{"formula": "Ti2FeCo", "sg": "P4/mmm", "xc": "SevenNet-l3i5 (machine-learned potential)", "softest optical mode frequency at q = 0 (negative if unstable) [cm^-1]": 60.67}
{"formula": "La2GaAl2Sb", "sg": "P-6m2", "xc": "HSEsol", "calculated band gap Eg [eV]": 0.00}
{"formula": "ScO2", "sg": "C2/m", "xc": "HSE", "E_form [eV per atom]": -3.03}
{"formula": "BaEuCu2Se2F2", "sg": "P4mm", "case": "-1% equibiaxial strain in (001)", "xc": "GGA-PBEsol", "largest local magnetic moment (spin contribution) [Bohr magnetons]": 6.621, "strain energy per atom [meV per atom]": 1.223, "average in-plane normal stress (+ tensile, − compressive) [GPa]": -0.956}
{"formula": "Rb3NbSe2Te2", "sg": "Fmm2", "xc": "PET-OMat-S (machine-learned potential)", "softest optical mode frequency at q = 0 (negative if unstable) [cm^-1]": 28.87}
{"formula": "Ca2HfSnPN3", "sg": "Pm", "xc": "r²SCAN", "calculated band gap Eg [eV]": 0.00}
{"formula": "Au3Cu4In2", "sg": "C2/m", "xc": "HSE", "DOS within ~0.2 eV of EF [states/eV per atom]": 0.238}
{"formula": "SrTiSb2", "sg": "R-3m", "xc": "MS2", "remark": "doubtful: it includes the strain energy of another functional's geometry", "E_form [eV per atom]": -0.68}